First-principles data

Task: estimate the r2SCAN+rVV10 result for rhombohedral BiInTe2 in R-3m.
Answer: bulk modulus 37 GPa

Task: estimate the r2SCAN+U result for tetragonal FeNbO6Zr in P42nm.
Answer: bulk modulus 211 GPa

Q: What does DFT-r2SCAN give for rhombohedral C2TiV in R-3m?
A: The volume is 9.5 Å³ per atom.

Q: What does r2SCAN+U give for rhombohedral Li4Mn3O8 in R-3m?
A: The calculated band gap is 1.97 eV.

Q: What does DFT-r2SCAN give for orthorhombic CGaTi3 in Cmcm?
A: The calculated band gap is 0.00 eV.

Q: What does r2SCAN+DMFT at 600 K with a fixed double counting give for tetragonal AlFeGa in I4mm (double counting: fixed, bands: r2scan, kelvin: 600)?
A: The magnetic ions' share of the states at the poorer edge of the gap by DMFT, taken as 0 if there is no gap or a wide band sets it is 0.00 % and the mean lasting moment of the Fe atoms by DMFT is 0.13 μB.

Task: estimate the DFT-r2SCAN result for the (111) surface of Th3AlC3 in P4/mmm.
Answer: work function 2.82 eV

Task: estimate the r2SCAN+rVV10 result for the hexagonal PSr(10-10) surface in P-62m.
Answer: surface energy 1.09 J/m²

Q: What does DFT-r2SCAN give for the quadruple perovskite BiCu3Mn4O12(1 0 0) surface?
A: The surface energy is 1.28 J/m².

Task: estimate the DFT-r2SCAN result for the tetragonal Cu2PTi(1 1 0) surface in I41/amd.
Answer: work function 4.43 eV

Task: estimate the r2SCAN+D4 result for the trigonal CF2O3S2(01-12) surface in P3121.
Answer: surface energy 0.13 J/m²

Task: estimate the r2SCAN+U+rVV10 result for beta-MgMoO4 in C2/m (NSP calculation).
Answer: density 3.85 g/cm³

Task: estimate the DFT-r2SCAN result for cubic Al2Dy3Ni6 in Im-3m (remark: 4f moments left out).
Answer: net magnetic moment 0.00 μB per atom

Q: What does r2SCAN+rVV10 give for the tetragonal AgCu2SbTe4(1 2 3) surface in I-4?
A: The surface energy is 0.44 J/m².

Task: estimate the r2SCAN+U result for LaCu7O12 in Im-3.
Answer: largest atomic moment 0.84 μB, magnetisation 0.00 T and lead of parallel spins over the best other order -217 meV per magnetic atom

Q: What does DFT-r2SCAN give for Sc4Mn4Si7 in I4/mmm (no spin)?
A: The formation energy is -0.53 eV per atom.

Task: estimate the r2SCAN+rVV10 result for monoclinic As2Ba2Se5 in P21.
Answer: formation energy -1.22 eV per atom

Task: estimate the r2SCAN+DMFT at 600 K with a fixed double counting result for HfCoGa2 in I4mm.
Answer: magnetic ions' share of the states at the poorer edge of the gap by DMFT, taken as 0 if there is no gap or a wide band sets it 0.00 %

Q: What does DFT-r2SCAN give for cubic BMg2Ni6 in Fm-3m?
A: The shear modulus is 65 GPa and the Young's modulus is 172 GPa.

Q: What does DFT-r2SCAN give for the tetragonal Mg3MnTe4(0 0 1) surface in P-4m2?
A: The surface energy is 0.52 J/m².

Q: What does DFT-r2SCAN give for the orthorhombic CuScSi(1 0 1) surface in Pnma?
A: The surface energy is 1.51 J/m².

Task: estimate the DFT-r2SCAN result for Pd3S in Cmcm.
Answer: formation energy -0.27 eV per atom

Task: estimate the a fit to the RPA's screening (on r2SCAN's bands) result for wurtzite-derived Mg2N3P.
Answer: inverse range of the screening 1.40 Å⁻¹

Task: estimate the r2SCAN+U result for trigonal Bi2FeO6 in P321.
Answer: gain of the lowest order found, collinear or not, over the try's own 0.0 meV per magnetic atom, gain of a non-collinear order with the crystal held 0.0 meV per magnetic atom, gain of a non-collinear order over the lowest collinear one 0.0 meV per magnetic atom, gain of a non-coplanar order over the lowest flat or collinear one 0.0 meV per magnetic atom, lead of the lowest order, collinear or not, over parallel spins 0.0 meV per magnetic atom and magnetisation with spins free to turn 0.45 T